crystal  symmetry  case  functional  result
KB3S5  C2, no. 5  -  DFT (r2SCAN)  heat of formation -0.7 eV/atom
BaLaC4  I41/amd  -  DFT (r2SCAN)  incompressibility 67 GPa
Ta5Fe6GeSb4  I-4, no. 82  -  DFT (r2SCAN)  volume per atom 16 Å^3/atom
BaNi2Ge2  I4/mmm, no. 139  -  DFT (r2SCAN)  net transport spin polarization along the majority-spin direction 0.00 %; lowest intraband plasma frequency over all polarization directions 3.21 eV; intraband plasma frequency maximised over crystal directions 5.11 eV; ρ_0λ 13.8 10⁻¹⁶ Ω m²; resistivity × electron MFP, best axis 10.8 10⁻¹⁶ Ω m²; resistivity × electron MFP, worst axis 30.5 10⁻¹⁶ Ω m²
Sc2HfIr3  Cmmm, no. 65  -  r2SCAN, with independent particles  extinction coefficient k of the film at 193 nm 2.68; film RI at 193 nm 1.72; thickness needed to block 193 nm light to OD 3 40 nm
PbPt6O8  Pm-3, no. 200  -  DFT (r2SCAN)  density 13.20 g/cc; formation energy with respect to competing phases 67 meV/atom; E_coh 4.58 eV/atom; DOS(E_F) 0.37 per eV per atom
Sr4Bi2Te  I-42d, no. 122  temperature: 600, bands: hse06, carriers: electrons, doping: 19  AMSET without the carriers' screening of phonons (r2SCAN's bands fitted to HSE06's, with spin-orbit coupling)  AMSET-predicted Seebeck coefficient α at 600 K for 10¹⁹ cm⁻³ electron doping -167 uV/K; peak n-type thermoelectric power factor S²σ at 600 K from AMSET 3.0 μW/(cm K²); (S²σ)_max along the best-performing axis (n-type, T = 600 K, AMSET) 5.7 μW/(cm K²); AMSET peak σS² along the most favourable axis divided by σS² along the least favourable axis at equal n-type doping and 600 K 3.4; peak dimensionless figure of merit for electron carriers at 600 K with an assumed phonon thermal conductivity κ_ph 0.16
LaYTe4S2  Amm2, no. 38  -  r2SCAN+rVV10  net spin moment 0.0 μ_B/atom